{"compound": "a-Ti0.63Ta0.24La0.13O2.055", "method": "r2SCAN+rVV10", "remark": "a learned potential made the glass; this method failed its lab check; its conductivities tend to be low", "Allen–Feldman thermal conductivity κAF at T = 100 K [W m-1 K-1]": 0.420, "Allen–Feldman thermal conductivity κAF at T = 150 K [W m-1 K-1]": 0.606, "Allen–Feldman thermal conductivity κAF at T = 200 K [W m-1 K-1]": 0.743, "Allen–Feldman thermal conductivity κAF at T = 250 K [W m-1 K-1]": 0.842, "Allen–Feldman thermal conductivity κAF at T = 400 K [W m-1 K-1]": 1.01, "Allen–Feldman thermal conductivity κAF at T = 500 K [W m-1 K-1]": 1.06}
{"compound": "amorphous Al80Si20 oxynitride with 50% N", "method": "r2SCAN+rVV10", "remark": "a learned potential made the glass", "constant-volume specific heat (harmonic approximation, 100 K) [J g⁻¹ K⁻¹]": 0.200, "constant-volume specific heat (harmonic approximation, 150 K) [J g⁻¹ K⁻¹]": 0.368, "constant-volume specific heat (harmonic approximation, 200 K) [J g⁻¹ K⁻¹]": 0.521, "constant-volume specific heat (harmonic approximation, 250 K) [J g⁻¹ K⁻¹]": 0.651, "constant-volume specific heat (harmonic approximation, 300 K) [J g⁻¹ K⁻¹]": 0.756, "constant-volume specific heat (harmonic approximation, 400 K) [J g⁻¹ K⁻¹]": 0.905}
{"compound": "a-As44Ge22Se34", "method": "r2SCAN with HSE06's shift", "remark": "a learned potential made the glass", "n at 1550 nm": 3.295}
{"compound": "amorphous Si81Na11B8 oxide", "method": "DFT (r2SCAN)", "remark": "a learned potential made the glass", "ε(0)": 4.387}